DFT results

A Hf atom (in C6H16HfN2; bonded to 2 N, and to 2 O of the surface) of the adsorbed product of the step O-H* + O-Hf(NEtMe)3* → (O)2Hf(NEtMe)2* + HNEtMe (earlier: Hf(NEtMe)4 binds at O-H and loses NEtMe as HNEtMe) on amorphous SiO2 with 4.1 OH per nm² (coverage 0.69 per nm²) was studied in PBEsol ΔSCF on r²SCAN+rVV10 geometries (remark: its lab check passed, but had no case like this; one small patch, and a learned potential made the glass; the surface is metastable, as it has a lower form; its calibration, in a metal, may not carry over; the product may have lower forms; less sure for a transition metal in a compound), where its Hf 4f7/2 core ionization energy (relative to the vacuum level of the surface with no adsorbate, calibrated using one experimental peak) equals 21.21 eV. A surface Hf atom (bonded to 3 O and 5 F, and to N of the adsorbate; 1.6 Å below the adsorbate-free surface's top heavy atom) beside intact adsorbed Hf(NMe2)4 on fluorinated monoclinic HfO2(-111) surface (18.3 F/nm²) (surface concentration Γ = 0.76 nm⁻²) was studied in PBEsol ΔSCF on r²SCAN+rVV10 geometries (remark: its lab check passed, but had no case like this; the surface is metastable, as it has a lower form; its calibration, in a metal, may not carry over; a bond of the surface opens; less sure for a transition metal in a compound), where its Hf 4f7/2 core ionization energy (relative to the vacuum level of the surface with no adsorbate, calibrated using one experimental peak) equals 24.54 eV. A Hf atom (bonded to 4 Cl, and to 3 O of the surface) of intact adsorbed HfCl4 on hydroxylated (0001) surface of α-Al2O3 with a bridging OH density of 15.3 nm⁻² (surface concentration Γ = 0.73 nm⁻²) was studied in r²SCAN ΔSCF on r²SCAN+rVV10 geometries (remark: its lab check passed, but had no case like this; its calibration, in a metal, may not carry over; less sure for a transition metal in a compound), where its Hf 4f7/2 core ionization energy (relative to the vacuum level of the surface with no adsorbate, calibrated using one experimental peak) equals 21.34 eV. Within HSE06 ΔSCF on r²SCAN+rVV10 geometries, a Hf atom (in Cl3Hf; bonded to 3 Cl, and to 2 O of the surface) of the adsorbed product of the step O-H* + HfCl4 → O-HfCl3* + HCl on hydroxylated rutile SnO2(110), with 4.7 terminal OH and 4.7 bridging OH per nm² (coverage 0.78 per nm²) (remark: its lab check passed, but had no case like this; its calibration, in a metal, may not carry over; the product may have lower forms; less sure for a transition metal in a compound) is found to have a Hf 4f7/2 core ionization energy (relative to the vacuum level of the surface with no adsorbate, calibrated using one experimental peak) of 22.01 eV. A Hf atom (in Cl3Hf; bonded to 3 Cl, and to 3 Pt of the surface) of the adsorbed product of the step HfCl4 → HfCl3* + Cl* on bare Pt(111) (coverage 0.94 per nm²) was studied in RPBE ΔSCF on r²SCAN+rVV10 geometries (remark: its lab check passed, but had no case like this; the program warned about the relaxation's electronic state; its calibration, in a metal, may not carry over; the product may have lower forms; less sure for a transition metal in a compound), where its Hf 4f7/2 core-level binding energy relative to E_F (calibrated against one experimental peak) equals 15.49 eV. Within RPBE ΔSCF on r²SCAN+rVV10 geometries, a Hf atom (bonded to 4 O, and to N of the surface) of intact adsorbed Hf(OMe)4 on bare TiN(100) surface (surface concentration Γ = 0.86 nm⁻²) (remark: its lab check passed, but had no case like this; its calibration, in a metal, may not carry over; less sure for a transition metal in a compound) is found to have a Hf 4f7/2 core-level binding energy relative to E_F (calibrated against one experimental peak) of 15.78 eV. Within RPBE ΔSCF on r²SCAN+rVV10 geometries, a Hf atom (bonded to 4 Cl, and to 4 W of the surface) of intact adsorbed HfCl4 on uncovered (110) face of tungsten (surface concentration Γ = 0.88 nm⁻²) (remark: its lab check passed, but had no case like this; its calibration, in a metal, may not carry over; less sure for a transition metal in a compound) is found to have a Hf 4f7/2 core-level binding energy relative to E_F (calibrated against one experimental peak) of 15.10 eV. A Hf atom (bonded to 4 Cl, and to Ni of the surface) of intact adsorbed HfCl4 on bare NiAl(110) surface (surface concentration Γ = 1.08 nm⁻²) was studied in RPBE ΔSCF on r²SCAN+rVV10 geometries (remark: its lab check passed, but had no case like this; its calibration, in a metal, may not carry over; less sure for a transition metal in a compound), where its Hf 4f7/2 core-level binding energy relative to E_F (calibrated against one experimental peak) equals 15.85 eV.